## MgHgTe2 [R3m], interstitial C
r2SCAN+rVV10, against HSE06's band edges results
donor level below the CBM: 0.61 eV
depth of the defect's deepest level from the nearer band edge: 0.42 eV

## Bi4SiSe7 [P-3m1], S on Si's site
r2SCAN+rVV10, against HSE06's band edges results
donor level below the CBM: 0.29 eV
depth of the defect's deepest level from the nearer band edge: 0.29 eV

## HgCdSeS [R3m], interstitial O
r2SCAN, against HSE06's band edges results
donor level below the CBM: 0.28 eV
depth of the defect's deepest level from the nearer band edge: 0.28 eV

## BeGeSb₂ [I-42d], Clᵢ defect
a hydrogen-like model (on r2SCAN+rVV10's band mass) results
remark: a hydrogen-like estimate
donor level below the CBM: 0.02 eV
depth of the defect's deepest level from the nearer band edge: 0.02 eV

## Bi3Te2S [P-3m1], interstitial Mg
a hydrogen-like model (on r2SCAN+rVV10's band mass) results
remark: a hydrogen-like estimate
donor level below the CBM: 0.00 eV
depth of the defect's deepest level from the nearer band edge: 0.00 eV

## CuInSe₄Sn [I-4], Agᵢ defect
a hydrogen-like model (on r2SCAN's band mass) results
remark: a hydrogen-like estimate
donor level below the CBM: 0.01 eV
depth of the defect's deepest level from the nearer band edge: 0.01 eV

## Se₂Zr [P-3m1], Fᵢ defect
r2SCAN+rVV10, against HSE06's band edges results
donor level below the CBM: 0.70 eV
acceptor transition level relative to the valence band maximum: 0.27 eV
depth of the defect's deepest level from the nearer band edge: 0.27 eV

## As₂STe₂ [R-3m], Znᵢ defect
r2SCAN+rVV10, against HSE06's band edges results
remark: relaxed again to a volume 8% larger than its try's
donor level below the CBM: 0.42 eV
depth of the defect's deepest level from the nearer band edge: 0.42 eV

## Ba₇Mo₄N₁₆Sr₅ [P2₁], Os_Mo defect
r2SCAN, against HSE06's band edges results
donor level below the CBM: 0.84 eV
acceptor transition level relative to the valence band maximum: 2.87 eV
depth of the defect's deepest level from the nearer band edge: 1.35 eV

## Bi₁₂O₂₀Sn [I23], Pb_Bi defect
r2SCAN, against HSE06's band edges results
donor level below the CBM: 2.50 eV
depth of the defect's deepest level from the nearer band edge: 1.01 eV
acceptor transition level relative to the valence band maximum: 1.01 eV
classical carrier capture barrier ΔE_b: 0.98 eV
acceptor-related emission peak energy: 1.80 eV

## wolframite-type GaO₄Ta, Cuᵢ defect
r2SCAN, against HSE06's band edges results
donor level below the CBM: 0.57 eV
depth of the defect's deepest level from the nearer band edge: 2.23 eV

## AlIn₇Sb₈ [F-43m], Znᵢ defect
r2SCAN+rVV10, against HSE06's band edges results
donor level below the CBM: 0.13 eV
depth of the defect's deepest level from the nearer band edge: 0.13 eV

## SeTeZn₂ [R3m], Sn_Se defect
r2SCAN+rVV10, against HSE06's band edges results
donor level below the CBM: 1.31 eV
acceptor transition level relative to the valence band maximum: 0.79 eV
depth of the defect's deepest level from the nearer band edge: 0.76 eV

## Ba₃O₁₂SrTi₄ [I4mm], vanadium replacing Ti
r2SCAN, against HSE06's band edges results
donor level below the CBM: 1.04 eV
acceptor transition level relative to the valence band maximum: 2.56 eV
depth of the defect's deepest level from the nearer band edge: 1.04 eV

## orthorhombic perovskite GaO₃Y, Cuᵢ defect
r2SCAN, against HSE06's band edges results
donor level below the CBM: 0.66 eV
depth of the defect's deepest level from the nearer band edge: 2.02 eV
acceptor transition level relative to the valence band maximum: 5.46 eV

## β-Ga2O3 [C2/m], interstitial Cl
r2SCAN, against HSE06's band edges results
donor level below the CBM: 1.39 eV
acceptor transition level relative to the valence band maximum: 2.78 eV
depth of the defect's deepest level from the nearer band edge: 1.39 eV